compound, symmetry, functional, result
ZrMoS4, Pmmn, optB88-vdW, lowest optical phonon at the zone centre (negative if imaginary) 25.67 cm⁻¹
TaNb₂CN₂, #38, DFT-PBEsol, lowest optical phonon at the zone centre (negative if imaginary) 185.7 cm⁻¹; electron-phonon coupling constant λ 0.286; electrons' mean free path at 300 K 6.792 nm
In₂AlGaNAs₃, #8, DFT-r2SCAN, lowest optical phonon at the zone centre (negative if imaginary) 72.19 cm⁻¹
HgZn₃SeTe₃, #160, vdW-DF2, lowest optical phonon at the zone centre (negative if imaginary) 16.99 cm⁻¹
AlPbP (aluminum lead phosphide), #156, PET-OMat-S (machine-learned potential), lowest optical phonon at the zone centre (negative if imaginary) 14.21 cm⁻¹
In₃GaPAs₃, #156, DFT-PBEsol, lowest optical phonon at the zone centre (negative if imaginary) 36.39 cm⁻¹
MgZn₆Se₇ (magnesium zinc selenide), #160, DFT-PBEsol, lowest optical phonon at the zone centre (negative if imaginary) 25.21 cm⁻¹; mean electronic relative permittivity 7.015; mean lattice thermal conductivity at 300 K 12.08 W/(m K); lattice thermal conductivity across the c axis at 300 K 12.81 W/(m K); mean lattice thermal conductivity at 300 K with a single isotope of each element 12.58 W/(m K); long-wavelength refractive index (mean over directions) 2.649
AuMgBi, R-3m, DFT-PBEsol, lowest optical phonon at the zone centre (negative if imaginary) 40.53 cm⁻¹